* NiAs-type molybdenum mononitride [P63/mmc], biaxially strained by +2.25% in the (11-20) plane: PET-OMAD-S (machine-learned potential) ΔE vs. the undeformed cell 19.89 meV per atom, average in-plane stress (σ_xx + σ_yy)/2 (tensile > 0) 14.46 GPa
* BaPd2SbBi [Pmm2], -2.4% biaxial strain in the (001) plane: SevenNet-0 (machine-learned potential) ΔE vs. the undeformed cell 5.817 meV per atom, average in-plane stress (σ_xx + σ_yy)/2 (tensile > 0) -1.457 GPa
* SnGeSi2O8 [C2], [100] axis strained uniaxially by -2%: SevenNet-l3i5 (machine-learned potential) ΔE vs. the undeformed cell 0.625 meV per atom, σ (uniaxial, tension positive) -0.605 GPa
* Sc4HfZrO10 (scandium hafnium zirconium oxide) [Amm2], (001) biaxial strain, ε_∥ = -1.5%, ε_⊥ = 0: MACE-MPA-0+D3(BJ) (machine-learned potential) ΔE vs. the undeformed cell 7.426 meV per atom, average in-plane stress (σ_xx + σ_yy)/2 (tensile > 0) -5.971 GPa